Simulation summary

We ran r2SCAN on r2SCAN+rVV10 geometries on intact adsorbed EtSH on bare zinc-blende ZnS(110) (coverage 0.82 per nm²) and found that its E_vac(with adsorbate) − E_vac(without adsorbate) is -0.61 eV. We ran DFT-PBEsol on the band of the less bonded N-H stretch of hydrogen-bonded NH2 bonded to Hf and Si (one mode per cell) at the reacting site before the step N-HfCl2(NH2)* + NH3 → N-HfCl(NH2)2* + HCl (earlier: HfCl4 binds at N-H and loses Cl as HCl, then NH3 replaces the grafted group's Cl with NH2, releasing HCl) on β-Si3N4(0001) surface terminated with 6.0 NH2 and 6.0 NH per nm² (1.5 nm² cell) and found that its d_avg of the bonds involved in the stretching mode is 1.026 Å. When Sr on Si's site in zinc-blende GeSi [F-43m] (ordered model, neutral, Sr relaxed off the site, like an interstitial beside a vacancy, 1e20 defects/cm³) is calculated with HSE06 (partly with r2SCAN force constants) + T-matrix and Boltzmann transport (remark: the same calculation in r2SCAN missed its lab check; rough, as its electronic state depends on the k-points; the real, disordered material conducts heat much less well; rough, as an atom is too loosely held to be harmonic), the average phonon-defect scattering rate at 0.5 THz due to the mass difference only is 0.0065 ns⁻¹, the average phonon-defect scattering rate at 1 THz due to the mass difference only is 0.12 ns⁻¹, the average phonon-defect scattering rate at 1.5 THz due to the mass difference only is 0.82 ns⁻¹, the average phonon-defect scattering rate at 2 THz due to the mass difference only is 4.8 ns⁻¹, the average phonon-defect scattering rate at 3 THz due to the mass difference only is 35 ns⁻¹ and the average phonon-defect scattering rate at 4 THz due to the mass difference only is 16 ns⁻¹. When the band of the O-H stretch of OH bonded to Ru (one mode per cell) at the reacting site after the step O-Ru(C5H5)(CO)2* + H2O → O-Ru(OH)(CO)2* + CpH (earlier: RuCpEt(CO)2 binds at O-H and loses Et as C2H6) on OH-terminated α-cristobalite SiO2(101) with 4.9 single Si-OH groups per nm² (1.6 nm² cell) is calculated with DFT-PBEsol (remark: the product may have lower forms), the d_avg of the bonds involved in the stretching mode is 0.971 Å. When an In atom (bonded to 6 O at 2.07 to 2.29 Å) in amorphous In-Zn oxide (In:Zn = 2:1) (defect-free, quenched sample 8) is calculated with r2SCAN with semicore states (remark: such values missed their lab check, which had only other elements; a learned potential made the glass), the C_Q(¹¹⁵In) is 151 MHz. When Si-N bond breaking by OH⁻(aq) in SiCN modeled as a SiF3-NHSi(CH3)3 cluster (3 further explicit waters, etchant at 1 mol/L, associative path) is calculated with ωB97M-V/SMD//B3LYP-D4 (remark: this method missed its lab check; another path, with a much lower barrier, may be taken instead; ωB97M-V's Si-N barriers are far below those from measured etch rates), the ΔG‡(25 °C, largest rise from reactants or any earlier minimum) is 52.3 kJ/mol and the log10 of the Eyring rate constant per bond (s⁻¹) at 25 °C and 1 M etchant is 3.6. When Rh(100) with adsorbed CHCCHCO is calculated with detailed balance with unit sticking on RPBE//rev-vdW-DF2 (remark: the same calculation in rev-vdW-DF2 missed its lab check on binding energies), the log10 of the desorption rate constant in s⁻¹ at 200 °C is -13.6, the log10 of the desorption rate constant in s⁻¹ at 300 °C is -7.9 and the log10 of the desorption rate constant in s⁻¹ at 400 °C is -3.9. We ran DFT-r2SCAN on the Fe_i defect in B-niobia [C2/c, #15] and found that its nearest-neighbour distance dNN of Fe (neighbour: O), charge +5 is 1.77 Å, its nearest-neighbour distance dNN of Fe (neighbour: O), charge +3 is 1.89 Å, its nearest-neighbour distance dNN of Fe (neighbour: O), charge +2 is 1.92 Å, its nearest-neighbour distance dNN of Fe (neighbour: O), charge +1 is 1.93 Å and its nearest-neighbour distance dNN of Fe (neighbour: O), charge 0 is 1.95 Å.